First-principles data

* trigonal RbLiTeCl₆ in P312, no. 149: PET-MAD-S 1.6 (machine-learned potential) ΔEf -1.40 eV per atom
* tetragonal As₂O₂Te in I4/mmm, no. 139: rMS-RPBEl ΔEf -0.27 eV per atom
* tetragonal ZrScInAl in I4/mmm, no. 139: PET-MAD-S 1.6 (machine-learned potential) ΔEf -0.47 eV per atom
* SrLaAuS3 in Cmcm: MACE-MPA-0 (machine-learned potential) ΔEf -1.61 eV per atom
* rhombohedral Fe₂O₃ in R3̄c, no. 167: RPA@r2SCAN (remark: doubtful: the run may have ended in a false, metastable or unconverged electronic or spin state) ΔEf -1.29 eV per atom [experimental value: formation enthalpy = -822.2 kJ/mol, or -1.704 eV/atom (trigonal, 293 K)]
* tetragonal BaSr₂GaO in P4/mmm, no. 123: SOGGA ΔEf -1.21 eV per atom
* tetragonal SrPd₂SiAs in I4mm, no. 107: LDA ΔEf -0.85 eV per atom
* tetragonal CaCuRuGe₂ in I4̄m2, no. 119: PBEsol ΔEf -0.41 eV per atom
* Mg2Al3GaO8 in R-3m: HSE06 ΔEf -2.88 eV per atom
* trigonal VZr₃Ti₂N₆ in P3̄m1, no. 164: r2SCAN+SOC ΔEf -1.75 eV per atom
* triclinic Hf₃STe₄Se in P1, no. 1: rVV10 ΔEf -0.99 eV per atom
* Fr2MoAgI6 in Fm-3m: HSE06 ΔEf -0.96 eV per atom